Computed values

| crystal | theory | remark | result |
|---|---|---|---|
| SnF3(100) covered by VN(100) | r²SCAN+rVV10 with HSE06 band edges | this method failed a lab check: a barrier's change between two metals on one substrate | electron injection barrier 0.49 eV; hole injection barrier 3.48 eV |
| Pt3Zn on top of Ga2AsP(110) | r²SCAN with HSE06 band edges | this method failed its lab check | electron injection barrier 1.08 eV; hole injection barrier 0.73 eV |
| MoN on top of AlP(110) | r²SCAN with HSE06 band edges | this method failed a lab check: a barrier's change between two contacts on one III–V crystal; this method failed a lab check: a barrier's change between two nitrides or other such compounds on Si or Ge | electron injection barrier 0.77 eV; hole injection barrier 1.49 eV |
| ZrB12 on AlGaSb2(001) | r²SCAN with HSE06 band edges | this method failed its lab check | electron injection barrier 0.53 eV; hole injection barrier 0.31 eV |
| Ni3Sn4 on top of AlN(10-10) | r²SCAN with HSE06 band edges | this method failed its lab check | electron injection barrier 2.77 eV; hole injection barrier 2.84 eV |
| NiSi on top of GaAs(100) | r²SCAN with HSE06 band edges | this method failed a lab check: a barrier's change between two contacts on one III–V crystal; this method failed a lab check: a barrier's change between two nitrides or other such compounds on Si or Ge | electron injection barrier 0.52 eV; hole injection barrier 0.71 eV |
| LaRh3 on top of BeTe(001) | r²SCAN with HSE06 band edges | this method failed its lab check | electron injection barrier 1.45 eV; hole injection barrier 0.96 eV |
| Im-3m V(110) on Pnma Mg2SiO4(100) | r²SCAN+rVV10 with HSE06 band edges | this method failed a lab check: a barrier's change between two metals on one substrate | electron injection barrier 2.10 eV; hole injection barrier 4.68 eV |
| ZrAg on top of c-BN(110) | r²SCAN with HSE06 band edges | this method failed its lab check | electron injection barrier 3.13 eV; hole injection barrier 2.65 eV |
| TaPt2 on top of 4H-SiC(0001) | r²SCAN with HSE06 band edges | this method failed its lab check | electron injection barrier 1.47 eV; hole injection barrier 1.67 eV |
| Ti3Pd5 on top of ZnSe(001) | r²SCAN with HSE06 band edges | this method failed its lab check | electron injection barrier 1.06 eV; hole injection barrier 1.23 eV |
| GaN channel with an amorphous Be0.8In0.2O1.1 dielectric | r²SCAN with hybrid band edges | a learned potential made the glass; this method failed a lab check: barrier for electrons | CBO (insulator relative to the semiconductor) 0.724 eV |
| MoSi2 on top of Si(111), with interfacial Al | r²SCAN with HSE06 band edges | this method failed its lab check | electron injection barrier 0.69 eV; hole injection barrier 0.43 eV |
| Pd(001)/X1 oxyorthosilicate-structured La2SiO5(100) interface | r²SCAN+rVV10 with HSE06 band edges | - | electron injection barrier 3.47 eV |
| Cu(001) on In2O3(110) (bixbyite structure) | r²SCAN+rVV10 with HSE06 band edges | - | electron injection barrier -0.04 eV |
| SrSi6N8(010) covered by TaSi2(10-11) | r²SCAN+rVV10 with HSE06 band edges | this method failed a lab check: a barrier's change between two metals on one substrate | electron injection barrier 2.26 eV; hole injection barrier 2.18 eV |